At the r²SCAN+rVV10 level, the reaction Si-H* + SiH3Me → Si-SiH2Me* + H2 (SiH3Me = methylsilane) on Si(110), with one H on each top Si atom (1.25 nm² cell) shows a length of the new Si-Si bond in the product of 2.36 Å. According to r²SCAN+rVV10, the reaction SiH2(g) + H* → SiH3* (insertion in a surface bond) at a surface Si atom on H-covered 4H-SiC(0001) (0.98 nm² cell) has an interatomic distance of the newly created Si-Si bond in the reaction product of 2.53 Å and a length of the newly formed Si-H bond in the product of 1.52 Å.